DFT results

[r2SCAN+rVV10] ZrF [R-3m]: ρλ along the worst axis = 137 ×10⁻¹⁶ Ω m²
[r2SCAN meta-GGA] tetragonal Ni12Mn3Si [#123]: ρλ along the worst axis = 15.7 ×10⁻¹⁶ Ω m², current spin polarisation P = 56 %
[r2SCAN meta-GGA] TiS [I41md]: ρλ along the worst axis = 649 ×10⁻¹⁶ Ω m²
[r2SCAN meta-GGA] tetragonal Pt6La2GeB [#107]: ρλ along the worst axis = 25.2 ×10⁻¹⁶ Ω m²
[r2SCAN meta-GGA] tetragonal AuCu5Ge2 [#139]: ρλ along the worst axis = 8.42 ×10⁻¹⁶ Ω m²
[r2SCAN meta-GGA] CaRu2CP [Cmcm]: ρλ along the worst axis = 20.0 ×10⁻¹⁶ Ω m²
[r2SCAN meta-GGA] tetragonal Rh3RuTi4 [#123]: ρλ along the worst axis = 13.1 ×10⁻¹⁶ Ω m²
[r2SCAN meta-GGA] Zr2Ti4C3As3 [C2/c]: ρλ along the worst axis = 14.5 ×10⁻¹⁶ Ω m²